| Crystal | Symmetry | Functional | Result |
|---|---|---|---|
| Fe4Cu3LaO12 | Im-3 | a learned potential, on slabs that it relaxed and DFT didn't | mean surface energy of the equilibrium shape, from slabs that a learned potential relaxed and DFT didn't 1.43 J/m²; share of the equilibrium shape on its main form of face, from slabs that a learned potential relaxed and DFT didn't 57 %; flatness of the equilibrium shape, from slabs that a learned potential relaxed and DFT didn't 1; elongation of the equilibrium shape, from slabs that a learned potential relaxed and DFT didn't 1; sphericity of the equilibrium shape, from slabs that a learned potential relaxed and DFT didn't 0.96 |
| K6SeS2 | Immm | DFT (r2SCAN) | volume 35.1 Å³/atom |
| Ti2AgC | R-3m | DFT (r2SCAN) | magnetic moment 0.00 μB/atom |
| bismuth pyrotitanate | Ima2 | DFT (r2SCAN) | density 7.25 g/cm³; energy above competing phases 18 meV/atom; cohesive energy 5.49 eV/atom |